Within rev-vdW-DF2, Ni(Me-amd) adsorbed on Si-terminated NiSi2(111) precovered with 15.6 Si per nm² (1.15 nm² cell, Me-amd: N,N'-dimethylacetamidinate) (remark: the surface itself rearranges; the layer rearranges into a lower form than its reference) is found to have a minimum bond length from adsorbed-species nickel to surface silicon of 2.35 Å, a minimum bond length from adsorbed-species nitrogen to surface silicon of 1.79 Å, a Ni-N bond length of the adsorbed species of 1.97 Å, a largest C-N bond length inside the adsorbate of 1.47 Å and a length of the C–C bond in the adsorbed state of 1.51 Å.
The reaction O-Si(SiCl3)Cl2* + H2 → O-SiH(SiCl3)Cl* + HCl (co-reactant's ligand exchange; following O-H* + Si2Cl6 → O-Si(SiCl3)Cl2* + HCl; the grafted Si is bonded to one O of the surface; SiCl3 = trichlorosilyl) on α-cristobalite SiO$_2$(101) surface with 4.9 single silanol groups/nm² (1.63 nm² cell) was studied in HSE06-D3(BJ)//r²SCAN+rVV10 with a ωB97M-V cluster correction (remark: r2SCAN+rVV10 missed its lab check on barriers), where its activation energy from the adsorbed state equals 2.14 eV, its energy of the transition state with respect to the infinitely separated reactants equals 2.06 eV, its E(TS) − E(adsorbed products) equals 1.36 eV and its overall barrier for reaction and desorption, taken as the largest uphill energy difference from any earlier to any later state equals 2.14 eV.
Si substituting for Hf at the (110) twin boundary in monoclinic HfO2 (charge 0, one solute atom per 1.15 nm²) was studied in HSE (remark: not checked against measurements; the cut leaves faces that lie above the crystal's plain ones), where its Rice-Wang strengthening energy per solute atom (positive = strengthening, negative = embrittling), solute left at its as-cleaved site equals -0.77 eV.
Within HSE, interstitial H (charge 0; as H on metal; nearest metals Zn at 1.7 Å, In at 2.4 Å, Ga at 2.5 Å, Ga at 2.6 Å and In at 3.0 Å) in InGaZnO$_4$ quenched into the amorphous state at 3 K ps⁻¹ (remark: not checked against measurements; a learned potential made the glass) is found to have an energy of this form relative to the mean of the charge states either side, positive when it is never stable, counting only the hydride at -1 of 2.07 eV.
the aqueous cleavage of the Si-N bond of Si(OSi(OH)3)(OH)2-NHSiH3 (a cluster model of nitride with silica on it) by water (helped by NH3) (3 further explicit waters, etchant at 1 mol/L, associative path) was studied in r²SCAN-D4/SMD//B3LYP-D4 (remark: this method missed its lab check; the change with temperature is unreliable; ωB97M-V's Si-N barriers are far below those from measured etch rates), where its decadic logarithm of the Eyring–Polanyi rate per bond in s⁻¹ at 80 °C with etchant at 1 mol dm⁻³ equals 4.9.
Diffusion of interstitial bromine in cubic Ni$_3$Si (No. 221) (at rest Br takes a site of Si and pushes that atom out, at the highest saddle for diffusion in three dimensions, Br next to 6 Ni and 1 Si, host Ni displaced off the lattice sites) was studied in r²SCAN, where its QTAIM atomic charge q(Br) equals -0.36 e and its bromine atomic volume V from Bader partitioning equals 14.1 Å^3.
Within r²SCAN+rVV10, a shorted capacitor of wurtzite Al0.67Sc0.33N (0001) between Pt(111) electrodes (8 cation planes thick, ordered alloy with zigzag chains of the rarer cation, fcc Pt strained to fit the film, abrupt single-domain model, with Ga in place of all the outermost cations at its top interface, polarized away from the top interface) (remark: not checked against measurements) is found to have a Δ(E$_{CBM}$ − E$_F$) at the top interface relative to the stoichiometric termination of -0.24 eV.
The point defect Si$_{Al}$ in MgAl$_2$O$_4$ spinel (No. 227) was studied in r²SCAN, where its silicon Bader net charge at a total defect charge of +1 equals 3.32 e.